Simulation summary

With LAK on r2SCAN geometries, we obtain for an In atom (bonded to 6 O; 3.97 Å from the defect) at an O vacancy holding one H (charge +1; as H on metal; the missing O was bonded to 1 In and 3 Zn; nearest metals Zn at 1.9 Å, Zn at 2.0 Å, In at 2.3 Å, Zn at 2.6 Å and Zn at 3.4 Å) in amorphous In-Zn mixed oxide with a molar In-to-Zn ratio of 1:2 (remark: such values missed their lab check, which had only other elements; a learned potential made the glass) a nuclear quadrupole interaction constant C_Q(¹¹⁵In) of -123 MHz.
With r2SCAN, we obtain for an In atom (bonded to 5 O; to 6 O without the defect; 2.54 Å from the defect) at an O vacancy (charge +2; the missing O was bonded to 2 In and 1 Zn; nearest metals Zn at 2.3 Å, In at 2.5 Å, In at 2.9 Å, Zn at 3.2 Å and In at 3.2 Å) in amorphous In-Zn mixed oxide with a molar In-to-Zn ratio of 5:1 (remark: such values missed their lab check, which had only other elements; a learned potential made the glass; the sign means little, as η is near 1) a nuclear quadrupole interaction constant C_Q(¹¹⁵In) of -231 MHz and an asymmetry parameter η of the electric field gradient tensor of 0.90.